According to r2SCAN+rVV10, CsNaTe (P4/nmm, no. 129) has a field gradient Vzz (Cs) of 1.65 ×10²¹ V/m², a field gradient's asymmetry (Cs) of 0.00, a quadrupole coupling size (Cs) of 0.137 MHz, a highest NQR line (Cs) of 0.029 MHz, a field gradient Vzz (Na) of 0.29 ×10²¹ V/m² and a field gradient's asymmetry (Na) of 0.00.

According to r2SCAN, NiRh5 (Pmmm, no. 47) has a volume of 13 Å³/atom.

According to r2SCAN, BaCaMg2Ga2 (P-3m1) has a unscreened plasma energy of free electrons of 3.13 eV, a least unscreened plasma energy over polarisations of 2.78 eV, a lowest plasmon of 10.75 eV, a sunlight absorbed by an opaque piece of 46 %, a daylight through a 10 nm film of 30 % and a width of hyperbolic range of 0.00 eV.

At the r2SCAN level, Y4RuCd (F-43m) shows a nearest neighbours (Y–Ru) of 2.77 Å, a nearest neighbours (Cd–Cd) of 3.05 Å and a nearest neighbours (Y–Cd) of 3.30 Å.

According to r2SCAN+U+rVV10, AgFe2Cl6 (C2, no. 5) has a mean Bader basin volume (Ag) of 18.8 Å³, a mean Bader basin volume (Fe) of 12.6 Å³ and a mean Bader basin volume (Cl) of 30.3 Å³.

According to r2SCAN+U, SrCoO2Br (Cmcm, no. 63) has a distance to the next valence band of its spin of 0.29 eV.

According to r2SCAN, LaPt2ZnGa2 (P-3m1, no. 164) has a unscreened plasma energy of free electrons of 5.27 eV, a least unscreened plasma energy over polarisations of 2.37 eV, a lowest plasmon of 13.72 eV, a plasmonic quality −ε1/ε2 at 633 nm of 0.18, a sunlight absorbed by an opaque piece of 38 % and a daylight through a 10 nm film of 33 %.

At the r2SCAN level, TiPd2Ag (P4/mmm) shows an electrons per atom (filled shells, Ti 3d) of 2.7, a band centre from the Fermi level (filled shells, Ti 3d) of -2.64 eV, an electrons per atom (filled shells, Pd 4d) of 9.3, a band centre from the Fermi level (filled shells, Pd 4d) of -3.58 eV, an electrons per atom (filled shells, Ag 4d) of 9.8 and a band centre from the Fermi level (filled shells, Ag 4d) of -5.03 eV.

According to r2SCAN, Eu3BiHf4O14 (R-3m) has a mean Bader charge (Eu) of 2.11 e, a mean Bader charge (Bi) of 2.02 e, a mean Bader charge (Hf) of 2.72 e and a mean Bader charge (O) of -1.37 e.

According to r2SCAN, BaLaCo4As4 (P4/mmm, no. 123) has a band centre from the Fermi level (filled shells, Co 3d) of -1.95 eV, an electrons per atom (filled shells, As 4s) of 1.6, a band centre from the Fermi level (filled shells, As 4s) of -11.77 eV, an electrons per atom (filled shells, As 4p) of 3.9 and a band centre from the Fermi level (filled shells, As 4p) of -4.05 eV.

According to r2SCAN, La3NiGa2 (Pnma, no. 62) has a states at the Fermi level per eV per atom of its element (La 5d) of 0.65, a states at the Fermi level per eV per atom of its element (La 4f) of 0.080, a states at the Fermi level per eV per atom of its element (Ni 3d) of 0.40, a states at the Fermi level per eV per atom of its element (Ga 4s) of 0.014 and a states at the Fermi level per eV per atom of its element (Ga 4p) of 0.73.

According to r2SCAN, SrMgPd (P4/nmm, no. 129) has a quadrupole coupling size (Mg) of 0.953 MHz, a highest NQR line (Mg) of 0.286 MHz, a field gradient Vzz (Pd) of -3.37 ×10²¹ V/m², a field gradient's asymmetry (Pd) of 0.00, a quadrupole coupling size (Pd) of 53.8 MHz and a highest NQR line (Pd) of 16.1 MHz.